Task: estimate the PET-OMAD-S (machine-learned potential) result for a neutral aluminum-on-lithium antisite defect in tetragonal LiAl (I41/amd, no. 141) ((001) biaxial strain ε = -0.75%, 32-atom cell, Al-rich limit).
Answer: ΔE_f 0.84 eV

Q: What does LDA give for a neutral native copper interstitial in CuAu-ordered CuInSe2 (32-atom supercell, elemental reference states) (remark: doubtful: it includes the strain energy of another functional's geometry)?
A: The ΔE_f is 1.53 eV.

Q: What does r2SCAN give for the neutral oxygen vacancy (site 3 of 4) in orthorhombic WGe2SiO8 (Cmm2, no. 35) (24-atom supercell, elemental reference states)?
A: The ΔE_f is 4.99 eV.

Q: What does LDA give for a neutral molybdenum-on-tellurium antisite defect (next to 3 Mo) in hexagonal ordered W0.5Mo0.5Te2 (P-6m2, no. 187) (24-atom supercell, elemental reference states) (remark: doubtful: it includes the strain energy of another functional's geometry)?
A: The ΔE_f is 4.61 eV.

Q: What does LDA give for the neutral oxygen vacancy (next to 2 Ge) in monoclinic GeSiN2O (Cm, no. 8) (30-atom supercell, elemental reference states) (remark: doubtful)?
A: The ΔE_f is 3.61 eV.

Q: What does r²SCAN+D3(BJ)-ATM give for the neutral cerium vacancy in orthorhombic Th2CeO6 (Immm, no. 71) (36-atom supercell, elemental reference states) (remark: doubtful: it includes the strain energy of another functional's geometry)?
A: The ΔE_f is 18.56 eV.

Q: What does PBE give for the neutral nitrogen vacancy (site 1 of 8) in monoclinic ordered Ge0.5Si2.5N4 (Pm, no. 6) (28-atom supercell, elemental reference states) (remark: doubtful)?
A: The ΔE_f is 4.17 eV.

Task: estimate the PBEsol result for a neutral cadmium-on-zinc antisite defect in rhombohedral CdZnSi2O6 (R3, no. 146) (40-atom supercell, elemental reference states).
Answer: ΔE_f 0.80 eV

Task: estimate the vdW-DF-cx result for neutral hydrogen in an interstitial position in hexagonal FeNbS4 (P-6m2, no. 187) (24-atom supercell, elemental reference states) (remark: doubtful: it includes the strain energy of another functional's geometry).
Answer: ΔE_f 1.17 eV

Q: What does AM05 give for the neutral indium vacancy in trigonal ScInCS (P3m1, no. 156) (36-atom supercell, elemental reference states) (remark: doubtful: it includes the strain energy of another functional's geometry)?
A: The ΔE_f is 3.91 eV.

Task: estimate the PBEsol result for a neutral native oxygen interstitial in trigonal CdAs2O6 (P-31m, no. 162) (27-atom supercell, elemental reference states).
Answer: ΔE_f 2.20 eV

Q: What does r2SCAN give for a neutral Ca interstitial in CaMgHf2P4 (P4/mmm) (32-atom cell, from the pure elements)?
A: The ΔE_f is 0.92 eV.

Task: estimate the SevenNet-l3i5 (machine-learned potential) result for a neutral native oxygen interstitial in trigonal MgZn2O3 (P3m1, no. 156) (36-atom supercell, elemental reference states).
Answer: ΔE_f 1.67 eV

Q: What does PBE give for the neutral tantalum vacancy in orthorhombic ordered Ta0.5Nb0.5P (Imm2, no. 44) (36-atom supercell, elemental reference states) (remark: doubtful)?
A: The ΔE_f is 4.29 eV.

Task: estimate the PET-MAD-S 1.6 (machine-learned potential) result for the neutral gallium vacancy (site 1 of 2) in gamma-GaSe ((0001) biaxial strain ε = +2%, 64-atom cell, Se-rich limit) (remark: doubtful: it includes the strain energy of another functional's geometry).
Answer: ΔE_f 1.22 eV

Task: estimate the PBE result for the neutral copper vacancy in orthorhombic Cu2InAlO4 (Pnnm, no. 58) (32-atom supercell, elemental reference states).
Answer: ΔE_f 1.13 eV

Task: estimate the MACE-MPA-0 (machine-learned potential) result for the neutral arsenic vacancy (site 2 of 5) in monoclinic ordered Ga0.2Al0.8As (Cm, no. 8) (30-atom supercell, elemental reference states).
Answer: ΔE_f 3.21 eV

Task: estimate the PBEsol result for a neutral silicon-on-carbon antisite defect in cubic Si4Ge3C (P-43m, no. 215) (32-atom supercell, elemental reference states) (remark: doubtful: it includes the strain energy of another functional's geometry).
Answer: ΔE_f -1.90 eV

Task: estimate the PBE result for a neutral Ti vacancy in TiNbCN (P4/mmm) (32-atom cell, from the pure elements) (remark: doubtful: it includes the strain energy of another functional's geometry).
Answer: ΔE_f 3.53 eV

Q: What does PBE give for the neutral tin vacancy (site 2 of 2) in monoclinic HfSn2GeO8 (Pm, no. 6) (24-atom supercell, elemental reference states) (remark: doubtful)?
A: The ΔE_f is 11.74 eV.

Q: What does PBE give for the neutral silicon vacancy (site 3 of 6) in triclinic Si6Ge5Sn (P1, no. 1) (24-atom supercell, elemental reference states) (remark: doubtful)?
A: The ΔE_f is 1.75 eV.

Task: estimate the rev-vdW-DF2 result for a neutral Te vacancy (site 2 of 3) in Mo4S2Se3Te3 (P3m1) (36-atom cell, from the pure elements).
Answer: ΔE_f 1.91 eV

Q: What does PET-OMat-S (machine-learned potential) give for a neutral gallium-on-nitrogen antisite defect in trigonal GaAlNAs (P3m1, no. 156) (36-atom supercell, elemental reference states)?
A: The ΔE_f is 1.83 eV.

Q: What does optB88-vdW give for a neutral Li interstitial in GaB2As3 (P3m1) (24-atom cell, from the pure elements) (remark: doubtful: it includes the strain energy of another functional's geometry)?
A: The ΔE_f is 1.16 eV.

Task: estimate the SevenNet-0 (machine-learned potential) result for a neutral selenium-on-tellurium antisite defect (next to 1 Cd and 3 Hg) in trigonal CdHg2SeTe2 (P3m1, no. 156) (24-atom supercell, elemental reference states).
Answer: ΔE_f -0.09 eV

Q: What does PBE give for a neutral silicon vacancy in trigonal Si (P-3m1, no. 164) (36-atom supercell, elemental reference states)?
A: The ΔE_f is 3.26 eV.
As measured, Si (Fd-3m) has a vacancy formation energy of 3.85 eV (neutral vacancy).

Task: estimate the LDA result for a neutral native indium interstitial in hexagonal InAlS3 (P63/mmc, no. 194) (30-atom supercell, elemental reference states).
Answer: ΔE_f 2.18 eV

Q: What does LDA give for neutral fluorine in an interstitial position in 1T-TiSe2 (P-3m1, no. 164) (27-atom supercell, elemental reference states) (remark: doubtful: it includes the strain energy of another functional's geometry)?
A: The ΔE_f is -1.81 eV.

Q: What does SevenNet-0 (machine-learned potential) give for a neutral O vacancy (site 2 of 3) in θ-Al2O3 (C2/m) (60-atom cell, O-rich)?
A: The ΔE_f is 6.86 eV.

Task: estimate the r²SCAN+rVV10 result for a neutral zirconium-on-hafnium antisite defect in trigonal HfZr2S6 (P-3m1, no. 164) (36-atom supercell, elemental reference states) (remark: doubtful: it includes the strain energy of another functional's geometry).
Answer: ΔE_f 0.07 eV

Task: estimate the PBE result for a neutral silicon-on-germanium antisite defect (site 8 of 11) in trigonal Ge11Si (P3m1, no. 156) (silicon-rich, 48 atoms/cell).
Answer: ΔE_f 0.10 eV

Task: estimate the SCC-DFTB (tight binding) result for a neutral silver vacancy (site 1 of 2) in 4H-Ag (P63/mmc, no. 194) (36-atom supercell, elemental reference states).
Answer: ΔE_f 1.30 eV